Os₃As₂S₄ in P2₁/c, #14 | r2SCAN meta-GGA | atomic volume 15.9 Å^3/atom
thallium pyrovanadate (Tl₄V₂O₇) in P3̄m1, #164, (101̄1) slab | r2SCAN meta-GGA | surface energy per unit area 0.27 J m⁻²
TlRhMg in Cmcm, #63 | r2SCAN meta-GGA | calculated density 8.95 g/cm^3 | energy above the lowest-energy combination of other phases 104 meV/atom | cohesive energy per atom 3.28 eV per atom | total DOS at the Fermi energy 0.50 per eV per atom
HgAs₂O₆ in P3̄1m, #162 | r2SCAN+D4 | shear elastic modulus 47 GPa | Young's modulus 127 GPa
HgNa₂Te in Fm3̄m, #225 | r2SCAN+rVV10 | calculated density 5.81 g/cm^3 | energy above the lowest-energy combination of other phases 69 meV/atom | cohesive energy per atom 2.14 eV per atom
trivanadium silicide (V₃Si) in P4₂/n, #86 | DFT (PBEsol) | formation energy per atom -0.38 eV per atom; vs lab value: V3Si (cubic, Pm-3n): formation enthalpy = -154.9 kJ/mol
Al₃GaMg₄Na₄H₂₄ in P3̄1c, #163 | r2SCAN meta-GGA | formation energy per atom -0.19 eV per atom
Ge₂WO₆ in Cmmm, #65 | r2SCAN+rVV10 | atomic volume 10.0 Å^3/atom
Y₃₀CsN₃₀ in Fmmm, #69 | DFT (PBEsol) | net magnetization 0.00 Bohr magnetons per atom
Nb₄Pt₂N₃ in R3̄m, #166 | r2SCAN meta-GGA | calculated density 11.74 g/cm^3 | energy above the lowest-energy combination of other phases 131 meV/atom | cohesive energy per atom 6.74 eV per atom | total DOS at the Fermi energy 0.33 per eV per atom
Cu₆Ni₂Sm₃KSi₆As₂ in P4̄m2, #115 | r2SCAN meta-GGA (remark: 4f moments left out) | net magnetization 0.00 Bohr magnetons per atom
AlCuI₄ in P4̄3n, #218 | r2SCAN+rVV10 | net magnetization 0.00 Bohr magnetons per atom